r2SCAN+rVV10 predicts that the (100) surface of AgNb2PS10 (space group C2/c, No. 15) (terminated by S over Ag) has an out-of-plane displacement of outer sulfur atoms (positive away from the slab centre) of 0.01 Å.